{"formula": "tetragonal strontium titanium oxide", "sg": "I4/mcm", "case": "Pd(Ti), charge -1, spin 1/2, about C1 symmetry, nucleus: O with 1 Ti at 1.82 Å, 1 Pd at 2.13 Å and 3 Sr at 2.56 to 2.76 Å, 2.13 Å from the atom with the most spin, mean of 2 alike", "xc": "DFT-HSE06", "remark": "some of the distortion may be the host's own", "¹⁷O principal hyperfine coupling constant (smallest in magnitude) [MHz]": -86.4, "oxygen-17 hyperfine interaction tensor eigenvalue with the middle absolute value [MHz]": -86.5, "¹⁷O principal hyperfine coupling constant (largest in magnitude) [MHz]": -140, "core-polarization contribution to the ¹⁷O isotropic hyperfine coupling constant [MHz]": 14.2}
{"formula": "ZnO(0001) (wurtzite, hydroxylated, 5.6 bridging OH/nm²)", "case": "Hf atom (bonded to 4 N, and to 2 O of the surface) of intact adsorbed Hf(NMe2)4, coverage 0.92 per nm²", "xc": "PBEsol ΔSCF on r²SCAN+rVV10 geometries", "remark": "not checked against measurements; the slab has an unscreened polarization field; a bond of the surface opens; less sure for a transition metal in a compound", "Hf 4f7/2 core-level binding energy shift relative to hafnium bonded to 4 nitrogen atoms in gas-phase tetrakis(dimethylamido)hafnium [eV]": -1.65}
{"formula": "a-InGaZnO (In:Ga:Zn = 10:1:1)", "case": "In atom (neighbours O at 2.10, 2.18, 2.21, 2.25 and 2.43 Å; H at 1.83 Å; nearest metal Zn at 3.14 Å; 1.83 Å from the defect) at an O vacancy holding two H (charge 0; as two H on metals; the missing O was bonded to 2 Ga and 1 Zn; nearest metals Ga at 1.6 Å, Ga at 2.1 Å, Zn at 2.1 Å, Ga at 3.2 Å and In at 3.5 Å)", "xc": "DFT-r2SCAN", "remark": "such values missed their lab check, which had only other elements; a learned potential made the glass; includes a lasting rearrangement of the glass", "nuclear quadrupole interaction constant C_Q(¹¹⁵In) [MHz]": 152, "asymmetry ηQ of the quadrupole coupling tensor": 0.64}
{"formula": "Sc-doped polar orthorhombic ZrO2 (Pca2₁) with Sc on 12.5% of cation sites and charge-compensating vacancies on 3.12% of O sites", "case": "(001) film at 0% biaxial strain, one quasi-random Zr28Sc4O62 cell, uniform polarization reversal with oxygen crossing the cation planes, through Pbcm", "xc": "DFT-r2SCAN", "remark": "not checked against measurements", "activation barrier for ferroelectric switching [meV per formula unit]": 174.8, "end-point energy difference of the switching path (final minus initial) at fixed dopant arrangement [meV per formula unit]": 12.4, "half of the polarisation reversal 2P_s along the c-axis [μC cm⁻²]": 74.5}
{"formula": "HCl adsorbed on Ru/Si-terminated CsCl-type RuSi(110) precovered with 7.2 Cl per nm²", "case": "0.97 nm² cell", "xc": "r²SCAN+rVV10//rev-vdW-DF2", "remark": "the same calculation in rev-vdW-DF2 missed its lab check on clean surfaces; an adsorbed state may be short-lived; it binds differently on the clean surface", "adsorption energy relative to that on the clean surface (positive = destabilized) [eV]": -0.13}
{"formula": "homogeneous gas reaction ZrF4 + GeH3 → ZrF3 + GeH3F (abstraction route)", "xc": "ωB97X-D3(BJ)", "entropy of reaction at 298 K and 1 bar [J/(mol K)]": 13.4, "change in zero-point energy on reaction [kJ/mol]": 6.5}
{"formula": "rutile germanium oxide", "case": "Al(Ge)-Ga(Ge) complex, charge -1, spin 1/2, about Cs symmetry, nucleus: O with 3 Ge at 1.89 to 1.90 Å, 2.64 Å from the atom with the most spin, mean of 2 alike", "xc": "r²SCAN on HSE06 geometries", "remark": "in a test radical the isotropic part was over 25% off the all-electron value", "¹⁷O Fermi contact term [MHz]": -4.04, "A_dip(¹⁷O) (A∥ = A_iso + 2A_dip) [MHz]": -5.72}
{"formula": "4H-carborundum", "sg": "P63mc", "case": "Al(C), on the quasi-cubic site of C, net spin 0 μB at charge +5 and 1 μB at charge +4", "xc": "HISS", "remark": "it has rearranged away from the named sites; an unsure charge correction; this method missed its lab check", "charge-state transition level (4+/5+) referenced to the VBM [eV]": 0.27, "charge-state transition level (4+/5+) under the CBM [eV]": 3.41}
{"formula": "nickel monoaluminide (NiAl)", "sg": "Pm-3m", "case": "aluminum-site vanadium, rich limits set by the pure elements or spontaneous vacancies, ignoring other compounds", "xc": "DFT-r2SCAN", "remark": "not checked against measurements", "heat of solution of bulk vanadium at the Ni-rich limit [eV]": -0.04, "heat of solution of bulk vanadium at the Al-rich limit [eV]": 1.01}
{"formula": "monoclinic hafnium dioxide", "sg": "P21/c", "case": "La(Hf)-La(Hf) complex, charge -1, spin 1/2, about C1 symmetry, nucleus: O with 3 Hf at 2.05 to 2.17 Å, 2.8 Å from the atom with the most spin", "xc": "DFT-HSE06", "remark": "this charge is never the stable one", "net p-electron spin within the atom's projector augmented-wave sphere [electrons]": 0.028}
{"formula": "reaction Al(dmap)(CH3)2* → Al(CH3)2* + dmap* on Ni(111)", "case": "dmap: 1-dimethylamino-2-propoxide", "xc": "optB88-vdW//rev-vdW-DF2", "remark": "the same calculation in rev-vdW-DF2 missed its lab check; a pose with a barely broken bond is lower; only an estimate, as no saddle converged; further bonds break past the saddle", "activation energy (Ea) relative to the adsorbed reactant state [eV]": 1.26}
{"formula": "monoclinic zirconium oxide", "sg": "P21/c", "case": "Tc(Zr), charge 0, spin 3/2, about C1 symmetry, nucleus: O with 1 Tc at 2.02 Å and 2 Zr at 2.12 to 2.18 Å, 2.02 Å from the atom with the most spin", "xc": "r²SCAN on HSE06 geometries", "CQ(¹⁷O) [MHz]": -3.62, "N↑ − N↓ in the atom's Voronoi cell [electrons]": 0.096}
{"formula": "β-Ga2O3", "sg": "C2/m", "case": "Sr on Ga's site, on the Ga site with 6 O neighbours at a mean 2.00 Å, net spin 1 μB at charge 0 and 0 μB at charge -1", "xc": "DFT-HSE06", "remark": "the same atoms are lower as another defect; such values missed their lab check", "free-to-bound emission linewidth at 0 K (electron capture in charge state 0) [eV]": 0.61}
{"formula": "titanium silicocarbide (Ti3SiC2)", "sg": "P63/mmc", "case": "Y(Ti), the lowest of the inequivalent sites", "xc": "PBEsol on r²SCAN geometries", "remark": "not checked against measurements", "heat of solution of yttrium (references: bulk Y and bulk Ti) [eV]": 1.83}
{"formula": "P on Si's site with added H near the interface of Si3N4 on Si(001)", "case": "1.2 Å into the Si from interface 1", "xc": "DFT-HSE06", "remark": "one site in one model", "net spin magnetic moment in charge state +1 [Bohr magnetons]": 1, "max. Hirshfeld spin per atom (P, q = +1) [Bohr magnetons]": 0.47}
{"formula": "the reaction HCHO* → HCO* + H* on Rh(111) precovered with 9.9 CO per nm²", "case": "1.01 nm² cell", "xc": "optB88-vdW//rev-vdW-DF2", "remark": "the same calculation in rev-vdW-DF2 missed its lab check on clean surfaces' barriers; the barrier may be too high, as the path starts above the reactants' lowest state; any barrier to entering the layer is left out", "transition-state level on the energy profile, with the gas-phase reactant as zero [eV]": -0.17}
{"formula": "Cl/α-cristobalite SiO2(101) at a coverage of 4.9 nm⁻²", "case": "etch step (*O)3SiCl + H2O(g) → (*O)2SiCl(OH) + *OH (H2O breaking the Si-O back bond), 1.63 nm² cell", "xc": "HSE06-D3(BJ)//r²SCAN+rVV10", "remark": "not checked against measurements", "pre-reaction adsorption energy (negative = favorable) [eV]": -0.20, "reaction energy from separated reactants to product [eV]": -0.01}
{"formula": "Ge(100)-(2×1):H (one H per dimer atom) with 0.8 O per nm² adsorbed", "case": "reaction H2O(g) → O(surface) + H2(g), 1.28 nm² cell", "xc": "RPBE//r²SCAN+rVV10", "remark": "r2SCAN+rVV10 missed its lab check on metals", "mean energy change of the reaction on going from zero to this coverage [eV]": 0.15}
{"formula": "amorphous InGaZnO4 with 6.9 OH per nm²", "case": "C atom (in a molecule with no bond to the surface; bonded to H, N and 2 C; one of 2 alike) of intact adsorbed SiH3(NiPr2), coverage 0.86 per nm²", "xc": "r²SCAN on r²SCAN+rVV10 geometries", "remark": "one small patch, and a learned potential made the glass; the surface is metastable, as it has a lower form", "Bader charge on C in the ground state [e]": 0.40, "q_Bader(C) with the core hole (hole charge included) [e]": -0.74, "Bader electrons gained by the adsorbate upon core-hole creation (overestimates the charge transfer)": 0.09, "range of initial-state C 1s core-level shifts among like atoms (max − min) [eV]": 0.07}
{"formula": "Si-Br bond cleavage in Si(SiH3)3-Br (cluster model of halogen-etched Si) by aqueous OH⁻", "case": "6 further explicit waters, etchant at 1 mol/L, an alternative to the lowest path found, associative path", "xc": "r²SCAN-D4/SMD//B3LYP-D4", "remark": "this method missed its lab check; rough, as a constrained structure stands in for a saddle", "effective activation Gibbs energy at 25 °C (maximum rise above the lowest preceding minimum, reactants included) [kJ/mol]": 38.3}
{"formula": "Ag monomer at an A step (square microfacet) on Ru(0001)", "xc": "transition-state theory on PBEsol", "remark": "the same calculation in r2SCAN+rVV10 missed its lab check on barriers", "rate constant k(25 °C) per path for descent of the step by hopping [s⁻¹]": 170000, "rate constant k(100 °C) per path for descent of the step by hopping [s⁻¹]": 4.1e+06, "rate constant k(250 °C) per path for descent of the step by hopping [s⁻¹]": 1.5e+08, "rate constant k(400 °C) per path for descent of the step by hopping [s⁻¹]": 1.2e+09}
{"formula": "an O vacancy near the interface of GeO2 on Ge(111)", "case": "4.7 Å into the amorphous GeO2 from interface 1, at a site bonded to 2 Ge", "xc": "TASK", "remark": "one site in one model; the same calculation in HSE06 missed its lab check", "effective correlation energy U_eff at charge state +1 [eV]": -1.28}
{"formula": "GaAs:Ca (F-43m, N_Ca = 3.4×10²⁰ cm⁻³, 1.56% of Ga sites)", "case": "periodic array of neutral dopants, at the undoped r2SCAN lattice, no spin-orbit coupling", "xc": "DFT-r2SCAN", "remark": "not checked against measurements", "energy of the L valley above the CBM (undoped) [eV]": 0.410, "change with doping in the height of the L valley above the conduction band edge [eV]": 0.000}
{"formula": "interstitial Nb inside the layer in free-standing monolayer 2H-WSe2", "xc": "DFT-HSE06", "remark": "the same atoms are lower as another defect; such sites, shapes and spins missed their lab check", "net spin magnetic moment (q = +1) [Bohr magnetons]": 0.0, "nearest-neighbor Nb–W distance in charge state +1 [Å]": 2.44, "net atomic charge of Nb from Bader analysis, charge state +1 [e]": 1.28, "net spin magnetic moment (q = 0) [Bohr magnetons]": 1, "nearest-neighbor Nb–Se distance in charge state 0 [Å]": 2.46, "net atomic charge of Nb from Bader analysis, charge state 0 [e]": 1.30}